Calculated properties

Within r2SCAN+rVV10, C14H14O3 [P-1, triclinic] is found to have an elastic constant (C24) of 1.8 GPa, an elastic constant (C25) of -1.4 GPa, an elastic constant (C26) of 0.1 GPa, an elastic constant (C34) of -2.1 GPa, an elastic constant (C35) of -4.5 GPa and an elastic constant (C36) of -0.6 GPa.